Calculated properties

compound & symmetry & case & theory & remark & result \\
\hline
orthorhombic La$_{3}$Sc & Imm2 & - & DFT (LDA) & - & mean carrier speed at the Fermi energy 1.904 10⁵ m/s \\
Y2InGaO6 & P-6m2 & at 4 GPa & GLLB-SC & - & computed E$_{g}$ 4.89 eV \\
Zr2N2ClBr & Pmm2 & - & PET-OMat-S+D3(BJ) (machine-learned potential) & - & VRH shear modulus G 30.31 GPa; E$_{VRH}$ 73.22 GPa \\
monoclinic Ge$_{3}$Si$_{5}$ & Cm & - & PET-OMat-S (machine-learned potential) & without LO-TO splitting & highest optical phonon frequency at Γ 479 1/cm \\
tetragonal KInHf$_{2}$O$_{6}$ & P4/mmm & - & DFT-r2SCAN & doubtful & reciprocal of the direction-averaged inverse hole effective mass 1.892 mₑ \\
tetragonal Ba$_{2}$GaTaO$_{6}$ & P4/mmm & - & DFT-PBEsol & doubtful & maximum distance from Ga to its first-shell neighbors 2.116 Å \\
tetragonal Hf$_{2}$Ti$_{2}$VN$_{5}$ & I4mm & - & DFT-PBEsol & - & cell length a 3.056 Å; c-axis lattice parameter 21.65 Å; density 9.424 g/cm3; average nearest-neighbour interatomic distance 2.097 Å \\
rhombohedral ZnMn$_{3}$O$_{7}$ & R$\bar{3}$ & +2% biaxial strain in the (0001) plane & DFT-PBEsol & - & maximum local spin moment 2.453 Bohr magnetons; ΔE vs. the undeformed cell 8.440 meV atom⁻¹; average in-plane normal stress (+ tensile, − compressive) 6.637 GPa \\